hydroxylated (-111) face of monoclinic-phase ZrO2 bearing 4.5 bridging OH groups per square nanometer, surface Zr atom (bonded to 8 O; 1.9 Å below the adsorbate-free surface's top heavy atom) beside intact adsorbed Si(nPr)(OMe)3, coverage 0.75 per nm² / HSE06 ΔSCF on r²SCAN+rVV10 geometries (remark: its lab check passed, but had no case like this; a bond of the surface opens; less sure for a transition metal in a compound) / XPS chemical shift of Zr 3d5/2 from the substrate component 0.20 eV
adsorbate-free Cu(111), Sb atom (bonded to 3 Cu of the surface) of reacted SbI3 (split into Sb (on Cu) and 3 × I (on Cu)), coverage 1.14 per nm² / PBEsol ΔSCF on r²SCAN+rVV10 geometries (remark: not checked against measurements; other products may be lower) / XPS chemical shift of Sb 3d5/2 vs. Sb bonded to 3 I in SbI3(g) (adsorbate-free surface work function added) -4.42 eV
additional O atom in a-Pd80Si20, in one cell, at the most stable site, with nearby atoms Si 1.65, Pd 2.22, Pd 2.23, Pd 2.33 Å away, without zero-point energy / RPBE on rescaled r²SCAN geometries (remark: not checked against measurements; a learned potential made the glass) / solution energy per atom at the most stable site relative to triplet O2 gas -0.40 eV
orthorhombic molybdenum hemicarbide [Pbcn, orthorhombic], iron at the carbon position / r2SCAN / q_Bader(Fe) -0.53 e / magnetic moment on the Fe atom 0 μ_B / defect relaxation volume 8.2 Å^3 / nearest Fe–Mo separation 2.14 Å
GaAl3P4 [P-43m], As on Al's site, an ordered alloy / r²SCAN with HSE06 band edges / zero-phonon line energy E_ZPL for capture of an electron by the defect with charge +2 1.41 eV / Franck–Condon relaxation energy on electron trapping by the +2 charge state 0.22 eV / ⟨ħω⟩ (e⁻ capture, initial q = +2) 40 meV / lower bound on the Huang–Rhys factor S for electron capture in charge state +2 5.6 / classical NMP barrier (e⁻ capture, initial charge state +2) 1.57 eV / full width at half maximum of the emission band at 300 K for electron capture at charge +2 0.28 eV
amorphous indium-zinc oxide (2:1 In:Zn), O atom (bonded to 3 In and 1 Zn at 1.91 to 2.64 Å), defect-free, quenched sample 6 / HSE06 on r²SCAN geometries (remark: such values missed their lab check; a learned potential made the glass) / ¹⁷O quadrupolar coupling constant C_Q 3.81 MHz
W(001)/orthorhombic Hf0.5Zr0.5O2/W(001) stack, W atom (bonded to 1 H at 1.85 Å and 10 W at 2.74 to 3.23 Å; bonded to the added H; 3.1 Å into the electrode from the electrode's outer plane that the polarization points away from) at interstitial H (3.0 Å into the electrode from the electrode's outer plane that the polarization points towards) in a stack / r²SCAN ΔSCF (remark: atoms' shifts narrowly missed their lab check; one small model of the interface) / W 4f7/2 BE (vs. EF, calibrated to one measured line) 31.13 eV / shift in the tungsten 4f binding energy from its average in the interior of the electrode in the structure without the defect 0.16 eV
polar orthorhombic (Pca21) HfO2 with Sc on 6.25% of the cation sites and compensating vacancies on 1.56% of the O sites, (111) film at +3% biaxial strain, one quasi-random Hf30Sc2O63 cell, uniform polarization reversal through the tetragonal structure / LDA (remark: not checked against measurements; the tetragonal structure is distorted) / polarisation switching barrier 32.8 meV per formula unit / reaction energy of polarization switching, E_final − E_initial, without dopant rearrangement 9.4 meV per formula unit / c-axis spontaneous polarization, half the polarization change on switching 44.8 μC cm⁻²
hydrolytic Si–N scission by the acid H3O⁺(aq) in a SiF3-N(SiH3)2 cluster representing silicon nitride, 1 further explicit water, etchant at 1 mol/L, an alternative to the lowest path found, associative path / DLPNO-CCSD(T)/CBS//B3LYP-D4 plus ωB97M-V/SMD solvation (remark: this method missed its lab check; with so few waters the barrier may be far off; ωB97M-V's Si-N barriers are far below those from measured etch rates) / Gibbs free energy barrier at 25 °C (largest rise from the reactants or any preceding minimum) 91.5 kJ mol⁻¹
gas-phase dissociative ionization e⁻ + MoCp(NH2)2 → Mo(NH2)2 + Cp⁺ + 2 e⁻ / CCSD(T)//ωB97X-D3(BJ) (remark: not checked against measurements; a ground state's spin is unsure) / 0 K thermochemical limit for the reaction 11.89 eV
reaction Ir(EtCp)(cod)(g) + 13/12 HCHO(g) → Ir(s) + 13/6 cyclo[C(CHCH3)CHCHCHCH](g) + 11/12 CH4(g) + 13/12 H2O(g), cod: 1,5-cyclooctadiene / ωB97M(2) with measured sublimation enthalpies (remark: the same calculation in ωB97M-V missed its lab check) / ΔrH(298 K) 1.24 eV
HBr/α-Al2O3(1-102) adsorption system (0.8 molecules nm⁻², initially clean surface), 1.22 nm² cell / r²SCAN+rVV10 (remark: from a provisional projection) / initial-state average ICOHP of the back bonds to Al left unbroken, for surface O that gains 1 added H neighbors -5.51 eV / back-bond strength as mean ICOHP after modification, intact O–Al bonds of surface O bonded to 1 added H -3.95 eV
amorphous gallium-zinc oxide (2:1 Ga:Zn), Zn atom (with a share of the trapped electrons; neighbours O at 1.98, 2.02 and 2.09 Å; nearest metal Ga at 2.37 Å; 3.27 Å from the defect) at interstitial H (charge -1; as a hydroxyl; nearest metals Ga at 2.4 Å, Ga at 2.4 Å, Ga at 2.6 Å, Ga at 2.9 Å and Ga at 3.0 Å) / r²SCAN ΔSCF (remark: not checked against measurements; a learned potential made the glass; metals trap two of the electrons; includes a lasting rearrangement of the glass; without the cell's charged background, about 0.2 eV higher per unit of positive charge) / zinc 2p core-level binding energy minus its mean value in the film without defects -0.21 eV
amorphous SiOCN (hydrogen content 11 at.%, cell composition Si40O40N18C10H14), reaction Si-C + H2S → Si-SH + H-C of one molecule with one Si-C bond, at the bond with the lowest transition state found / rev-vdW-DF2 on r²SCAN+rVV10 geometries (remark: barely checked against measurements; the glass is a bond-switching model; probably about 0.2 eV too low, to judge by coupled cluster on molecules) / activation barrier ΔE‡ referenced to the molecule's most stable precursor state at the bond 1.06 eV
cubic diamond (carbon), substitutional tin impurity paired with a substitutional magnesium impurity, in its lowest form at each charge / HSE06 / (0/+1) thermodynamic transition level above the valence band edge 0.77 eV / dε(+1/0)/dP, referenced to the VBM 2 meV/GPa / pressure derivative of the (+1/0) level depth below the conduction-band minimum 4 meV/GPa
otherwise H-passivated (110) surface of Si, band of the rock of CH3 bonded to Si (2 modes per cell) at the reacting site after the step SiH3CH3(g) → SiH3* + CH3* (at two bonded surface atoms (bare Si and bare Si)), 1.3 nm² cell / PBEsol (remark: not checked against measurements; the product may have lower forms) / infrared intensity I⊥ (per cell, field perpendicular to the surface plane) 0.2 km/mol